Calculated properties

| Compound | Symmetry | System | Theory | Remark | Result |
|---|---|---|---|---|---|
| MgO | Fm-3m | C on O's site, net spin 2 μB at charge +2 and 3 μB at charge +1 | HISS | one charge is never the lowest (negative U) | mass-weighted atomic displacement between the relaxed +2 and +1 charge states 5.47 amu^½ Å; max. atomic displacement, +2/+1 0.98 angstrom |
| hydroxylated wurtzite ZnO(0001) bearing 5.6 bridging OH groups per nm² | - | reaction O-H* + InCl3 → O-InCl2* + HCl (first ligand exchange), 1.08 nm² surface cell | HSE06-D3(BJ)//r2SCAN+rVV10 | r2SCAN+rVV10 missed its lab check on barriers; the polar slab has an unscreened field; the saddle may be that of another motion | forward barrier relative to an intermediate 2.44 eV; energy of the activated complex with the isolated reactants taken as zero -1.51 eV; reverse activation energy from an intermediate 1.18 eV; overall barrier height including desorption, max(E$_j$ − E$_i$) over all states i and later states j 2.85 eV |
| the gas-phase ligand exchange TaH3F2 + SiH4 → TaH4F + SiH3F | - | - | transition-state theory with Eckart tunneling on PBE0-D3(BJ)//ωB97X-D3(BJ) | not checked against measurements | log10 k at 100 °C (high-pressure limit, k in cm³ molecule⁻¹ s⁻¹) -26.8; log10 k at 200 °C (high-pressure limit, k in cm³ molecule⁻¹ s⁻¹) -24.0; log10 k at 300 °C (high-pressure limit, k in cm³ molecule⁻¹ s⁻¹) -22.2; log10 k at 400 °C (high-pressure limit, k in cm³ molecule⁻¹ s⁻¹) -20.9 |
| HfZrO$_4$ (hafnium zirconate) | Pc | nearest-neighbor $\mathrm{W_{Hf}}$–$\mathrm{Ga_{Hf}}$ pair, polar orthorhombic phase, Hf and Zr in alternate (001) planes, charge -1, spin 1, about C1 symmetry, nucleus: Hf with 7 O at 2.04 to 2.26 Å, 3.53 Å from the atom with the most spin | DD-PBE0 on HSE06 geometries | hardly checked against measurements for such a metal; the isotropic part lacks core polarization | isotropic hyperfine coupling constant of ¹⁷⁷Hf 4.47 MHz; dipolar ¹⁷⁷Hf hyperfine coupling constant T (A∥ = a$_{iso}$ + 2T) 0.27 MHz |
| the reaction Ti(N(CH3)2)3Cp(g) + 13 AlH(CH3)2(g) → Al3Ti(s) + Al(CH3)2Cp(g) + 9 Al(CH3)3(g) + 3 HCN(g) + 19/2 H2(g) | - | - | RPBE//rev-vdW-DF2 | this method missed its lab check, putting depositions too far uphill | electronic reaction energy ΔE$_r$ -0.64 eV; ΔG at 200 °C with each gas at 1 bar -5.99 eV; ΔG at 300 °C with each gas at 1 bar -6.96 eV; ΔG at 400 °C with each gas at 1 bar -7.93 eV |
| corundum (aluminium oxide) | - | nearest-neighbor $\mathrm{Cu_{i}}$–$\mathrm{Mg_{Al}}$ pair, charge +1, spin 1/2, about C1 symmetry, nucleus: O with 4 Al at 1.93 to 2.07 Å and 1 Cu at 1.95 Å, 1.95 Å from the atom with the most spin | r2SCAN on HSE06 geometries | - | ¹⁷O nuclear quadrupole coupling e²Qq/h 2.44 MHz; net spin within the atom's Voronoi cell 0.091 electrons |
| an extra Y atom in silicon-rich hydrogenated amorphous silicon nitride (SiN:H) with 13% H | - | charge +1, mean over cells | DD-PBE0 on r2SCAN geometries | not checked against measurements; the glass is a bond-switching model | migration barrier over 10 Å from the lowest-energy site 3.49 eV |
| amorphous In-Ga-Zn oxide (In:Ga:Zn = 3:1:1) | - | O atom (bonded to 3 In; 2.92 Å from the defect) at interstitial H (charge -1; as a hydroxyl; nearest metals In at 2.7 Å, In at 2.7 Å, In at 2.7 Å, In at 2.8 Å and Ga at 3.1 Å) | r²SCAN | not checked against measurements; a learned potential made the glass; metals trap two of the electrons, and in HSE06 such forms are almost never as stable as charge +1; includes a lasting rearrangement of the glass; without the cell's charged background, about 0.2 eV higher per unit of positive charge; with the core hole its sign may differ | O 1s BE shift (initial state only) vs. mean O BE of the defect-free film -0.06 eV; initial-state ΔBE(O 1s) vs. the same atom without the defect -0.02 eV |
| O vacancy near the interface of orthorhombic HfO$_2$(100) on amorphous Al$_2$O$_3$ | - | 0.7 Å into the amorphous Al2O3 from interface 1, total charge 0, reaction: the O vacancy + H2 → 2 H on its cations | RPBE | one path at one site in one model; may include a change elsewhere in the stack; not checked against measurements | relative energy of the final state (zero: separated neutral site and H$_2$ gas molecule) -0.40 eV |
| amorphous Ga-Zn oxide (Ga:Zn = 1:5) | - | O atom (neighbours Ga at 1.84 Å (which has 4 O), Zn at 1.88 Å (4 O), Zn at 1.91 Å (4 O)), defect-free, quenched sample 4 | r²SCAN | not checked against measurements; a learned potential made the glass | O 1s BE shift (initial state only) vs. mean O BE of the defect-free film -0.18 eV |
| Ru(C6H6)(chd) adsorbed on Ru(10-15) precovered with 5.9 NH per nm² | - | 1.69 nm² cell, chd: 1,3-cyclohexadiene | rev-vdW-DF2 | this method missed its lab check on clean surfaces; the layer rearranges into a higher form than its reference, and a lower one may exist; an adsorbate's ring lies on the surface, and has nearly left its metal; an adsorbed state may be short-lived; the search may have missed a lower arrangement of the layer | change in E$_{ads}$ with respect to the pristine surface (positive = less strongly bound) 1.99 eV |
| β-Si$_3$N$_4$(0001) surface terminated with 6.0 NH$_2$ and 6.0 NH per nm² | - | band of the C-H stretch of CH2 bonded to C and N (the higher in wavenumber of 2 such; one mode per cell) at the reacting site before the step N-Hf(NH2)(NEtMe)2* + NH3 → N-Hf(NH2)2(NEtMe)* + HNEtMe (earlier: Hf(NEtMe)4 binds at N-H and loses NEtMe as HNEtMe, then NH3 replaces the grafted group's NEtMe with NH2, releasing HNEtMe), 1.5 nm² supercell | rev-vdW-DF2 | such values missed their lab check in r2SCAN+rVV10 | ν̃_harm 2943 cm⁻¹ |